| Formula | Symmetry | Method | Calculated band gap [eV] |
|---|---|---|---|
| Ni₄Bi₃PTe₄ | P3m1 | r²SCAN+rVV10 | 0.00 |